| Crystal | Space group | System | Method | Result |
|---|---|---|---|---|
| Ba$_2$ZnSe$_3$ | No. 62 | temperature: 300 | PBEsol | lattice thermal conductivity κ$_l$ parallel to c at T = 300 K from Boltzmann transport calculations with the PBEsol functional 1.07 W/(m·K) |
| Sr$_2$MnGaO$_5$ | No. 46 | - | r2SCAN with the gap of HSE06, with independent particles | Im(ñ) of the film at 248 nm 0.23; Re(ñ) of the film at 248 nm 2.35 |
| fluor-topaz (Al$_2$SiO$_4$F$_2$) | - | temperature: 300, mass of: Si, mass: 72.6 | Boltzmann equation in r2SCAN, with Si's mass set to 72.6 | average lattice thermal conductivity at 300 K (BTE, r2SCAN) with the atomic mass of one element changed 25.44 W/(m·K); lattice thermal conductivity along the most conductive direction at 300 K (BTE, r2SCAN, atomic mass of one element changed) 26.78 W/(m·K); κ$_{lat}$ along the lowest-conductivity axis (T = 300 K, BTE, r²SCAN, mass of one atomic species changed) 23.21 W/(m·K); r2SCAN-BTE phonon thermal conductivity anisotropy factor (highest/lowest direction) at 300 K after changing the atomic mass of one element 1.15; κ$_{lat}$ (avg., isotopically pure, 300 K, r2SCAN-BTE, mass of one element modified) 25.66 W/(m·K); mean fractional linewidth ⟨Γ/ω⟩ at T = 300 K from the phonon BTE (r2SCAN, one element assigned a different mass) 0.68 % |
| Hf3CBi | Cmcm | - | r2SCAN+rVV10 | cell volume per atom 18.6 Å3/atom |